Simulation summary

compound & system & theory & remark & Fermi level above the conduction band edge (undoped host with as many electrons in rigid bands) [eV] & density of states at the Fermi level (undoped host with as many electrons in rigid bands) [per eV per cm³] \\
\hline
GaSb (F-43m) with Si on 1.56% of the Ga sites (2.7×10²⁰ cm⁻³) & periodic array of neutral dopants, at the undoped r2SCAN+rVV10 lattice, no spin-orbit coupling & LAK on r²SCAN geometries & not checked against measurements & 0.349 & 2e+21 \\
monoclinic β polymorph of Ga2O3 (C2/m) with O-site I doping (site fraction 5.56%, dopant density 3.2×10²¹/cm³) & periodic array of neutral dopants, site beside 3 Ga (1 of them tetrahedral), at the undoped r2SCAN lattice, no spin-orbit coupling & LAK on r²SCAN geometries & not checked against measurements & 1.880 & 3.6e+21 \\